crystal	symmetry	case	theory	remark	density of states N(E) averaged over approximately EF ± 0.2 eV [states/eV per atom]
Mg8In3	C2/m	(100) surface, 9.6 Å film	r²SCAN	doubtful	0.530
trigonal GePbC(11-20) surface	P-3m1	5.8 Å film	LDA	doubtful	0.371
BaAu4As2 (barium gold arsenide)	-	film, in (100) orientation,, about 12 Å thick (on the ordered crystal's own axes), with Hg for the outermost Au	HSE06	doubtful	0.331
tetragonal intermetallic TaCu2Al(110) surface	P4mm	9.9 Å film	WC	-	0.523